gaseous Rh(MeCp), name: (methylcyclopentadienyl)rhodium; CCSD(T)//ωB97X-D3(BJ) (remark: not checked against measurements); vertical ionization energy: 6.39 eV; adiabatic ionization energy: 6.20 eV; vertical electron affinity: 0.73 eV; adiabatic electron affinity: 0.76 eV; anion vertical detachment energy: 0.81 eV